Computed values

formula; space group; theory; result
bcc Tb; -; r2SCAN; nearest neighbours (Tb–Tb) 3.48 Å
Co2 Nb1 Rh1; P4/mmm, tetragonal; r2SCAN; "elastic constant (C11) 339 GPa; elastic constant (C12) 207 GPa; elastic constant (C13) 168 GPa; elastic constant (C33) 223 GPa; elastic constant (C44) 162 GPa; elastic constant (C66) 132 GPa"
Au2 Br1 Cl3 Rb6; C2/m, monoclinic; r²SCAN+rVV10; distance to the next valence band 0.00 eV
Ca2 Mn1 O6 Zr1; P21/c, monoclinic; r²SCAN+U shifted to the HSE06 gap; "onset of direct absorption at 1 per μm 3.73 eV; computed onset above band gap 0.06 eV; onset of direct absorption at 10 per μm 3.89 eV; direct absorption at 589 nm 0.00 per μm; efficiency of an ideal solar cell 0.5 μm thick by direct absorption 0.5 %"
Cu1 Ni2 O24 P6 Ti3; P1, triclinic; r²SCAN+U; bulk modulus 139 GPa
Cl5 Cu1 Na1 Sc1; C2/c, monoclinic; r²SCAN + spin-orbit coupling; "valence spin splitting 0.00 meV; valence spin splitting coefficient α 0.00 eV Å; conduction spin splitting 0.00 meV; conduction spin splitting coefficient α 0.00 eV Å"
N1 S5 Y5; C2/m, monoclinic; r2SCAN; "permittivity at 633 nm (ε1) 0.83; permittivity at 633 nm (ε2) 1.4"
Ba1 Cr1 O4 Sr1; P21/m, monoclinic; r²SCAN+U; "gap slope with pressure -10.2 meV/GPa; computed gap slope with log volume 0.56 eV; computed least direct gap slope with log volume 0.56 eV; log moment slope with log volume 0.06; hydrostatic bulk modulus 54.9 GPa"